Calculated properties

| formula | space group | case | functional | volume [Å³/atom] |
|---|---|---|---|---|
| Cu2HfSSe2 | C2/m | -2.4% uniaxial strain along [010] | r2SCAN | 20.0 |
| TiPtAl | P6_3/mmc | - | MS-B86bl | 15.3 |
| CaBi2O4 | Fd-3m | - | MACE-MPA-0+D3(BJ) (machine-learned potential) | 17.6 |
| Ru9Al | P-6m2 | -0.5% biaxial strain in the (11-20) plane | GFN1-xTB (tight binding) | 13.8 |
| AlGaS2Te | Pmm2 | - | PBEsol | 25.0 |
| NbCrW | P-4m2 | - | PBEsol | 15.4 |
| AgIn | Pm-3m | - | TPSS | 20.5 |
| Sr2ErPt4Si3 | P-4m2 | - | PBEsol | 19.5 |